In5P2As3 (Imm2, No. 44)
functional: GFN1-xTB (tight binding)
θ_D^el: 207.4 K